Simulation summary

| crystal | system | method | remark | result |
|---|---|---|---|---|
| amorphous In-Zn oxide (In:Zn = 1:1) | In atom (bonded to 5 O at 2.08 to 2.25 Å), defect-free, quenched sample 5 | HSE06 on r²SCAN geometries | such values missed their lab check, which had only other elements; a learned potential made the glass | ¹¹⁵In NQCC (C_Q) -261 MHz |
| a-In-Zn-O (cation ratio In:Zn = 1:2) | In atom (bonded to 5 O; to 6 O without the defect; 2.81 Å from the defect) at interstitial H (charge +1; as a hydroxyl; nearest metals Zn at 2.5 Å, Zn at 2.5 Å, Zn at 2.7 Å, Zn at 2.7 Å and In at 2.8 Å) | HSE06 on r²SCAN geometries | such values missed their lab check, which had only other elements; a learned potential made the glass; the sign means little, as η is near 1 | ¹¹⁵In NQCC (C_Q) 317 MHz |
| a-In-Zn-O (cation ratio In:Zn = 2:1) | In atom (neighbours O at 2.05, 2.05, 2.12, 2.16 and 2.31 Å; nearest metal Zn at 2.89 Å; 2.26 Å from the defect) at an O vacancy (charge +2; the missing O was bonded to 3 In and 1 Zn; nearest metals In at 2.3 Å, Zn at 2.4 Å, In at 2.7 Å, In at 2.8 Å and In at 3.0 Å) | r²SCAN | such values missed their lab check, which had only other elements; a learned potential made the glass; includes a lasting rearrangement of the glass | ¹¹⁵In NQCC (C_Q) -252 MHz; quadrupolar asymmetry parameter ηQ 0.52 |
| a-InGaZnO4 (low density, 5.53 g/cc) | In atom (neighbours O at 2.06, 2.19, 2.24 and 2.32 Å; H at 1.73 Å; nearest metal Zn at 2.94 Å; 1.73 Å from the defect) at an O vacancy with one H 4.3 Å away (charge +1; as H on metal; the missing O was bonded to 3 Ga and 1 Zn; the metals nearest to the vacant site are Ga at 2.1 Å, Zn at 2.2 Å, Ga at 2.4 Å, Ga at 2.5 Å and Ga at 3.1 Å) | LAK on r²SCAN geometries | such values missed their lab check, which had only other elements; a learned potential made the glass; the structure isn't a minimum in HSE06 | ¹¹⁵In NQCC (C_Q) -314 MHz; quadrupolar asymmetry parameter ηQ 0.61 |